Computed values

AsSe₂ (#12) by rVV10 -> calculated band gap 0.47 eV
(11-20)-oriented BeMgTe₃Zn surface (#156), 6.4 Å thick layer by HISS+SOC -> calculated smallest direct gap 2.869 eV
Ba₈Fe₃GaSe₄ (#8) by SevenNet-l3i5 (machine-learned potential) (remark: doubtful: it relaxed to a cell whose proportions differ from the given one's by over 8%) -> formation energy -0.90 eV/atom
As₆Bi₂Sn₃ (#8), In-on-Sn substitution (In_Sn) (site 1 of 3), on 1 of 9 sublattice sites by GGA-PBEsol -> substitution energy 0.03 eV
HfSTe, sheet by GGA-PBEsol -> density of states within about 0.4 eV of the Fermi level 0.196 states/eV per atom
HgS₂Te₃Zn₄ (#8), Sb-on-Zn substitution (Sb_Zn) (site 1 of 4), on 1 of 12 sublattice sites by r2SCAN+D3(BJ) -> net spin moment of the cell 1 μB, largest spin moment on one atom 0.265 μB
Ag₂GeS₄Si (#31) by PET-OMAD-S (machine-learned potential) -> formation energy -0.35 eV/atom
O₄Pb₃ (#135), Fe-on-Pb substitution (Fe_Pb) (3-fold site), on 1 of 12 sublattice sites by r²SCAN -> substitution energy 0.47 eV
LiFeSi2O6 (C2/c) by HSE (remark: not the ground state) -> magnetic moment 0.50 μB/atom
Ge₃Pt₄TaY₂ (#21), In-on-Ge substitution (In_Ge) (5-fold site), on 1 of 9 sublattice sites by PET-OMat-S (machine-learned potential) -> substitution energy 0.93 eV
Sn2Te5 (C2/m), (010) surface, 6.4 Å film by GGA-PBEsol -> electron affinity 4.27 eV
LiNaNb₂Se₄ (#164) by r²SCAN -> hole mass (harmonic mean over directions) 0.668 m_e